First-principles data

r2SCAN+rVV10 gives the reaction Hf(NMe2)4 → C8H23HfN4* + H* (by C-H scission; Hf(NMe2)4 = tetrakis(dimethylamido)hafnium) at a full inhibitor layer of HCOOH (bound by HCOOH → CHO2* + ½ H2; 7.6 per nm²) on clean Ru(0001) (simulation cell cross-section 1.57 nm²) (remark: the inhibitors move aside, over an unknown barrier) a Bader charge of the reacting Ru atom at the transition state of 0.07 e, a Bader charge of the reacting C atom at the transition state of 0.59 e and a Bader charge of the reacting H atom at the transition state of -0.11 e.